Crystal & Space group & System & Method & Mean electron mass [electron masses] \\
\hline
orthorhombic hafnium orthosilicate (HfSiO4) & #47 & at a pressure of 5 GPa & DFT (PBEsol) & 0.59 \\